{"compound": "NH2 adlayer on Al-terminated D0_23 ZrAl3(110)", "system": "1.47 nm² surface supercell", "method": "r2SCAN+rVV10//rev-vdW-DF2", "remark": "not checked against measurements; the surface itself rearranges; lies above a mixture of thinner and denser layers in rev-vdW-DF2", "average formation energy per adsorbed species at 8.2 per square nanometre, relative to NH3 and H2 in the gas phase [eV]": -0.89}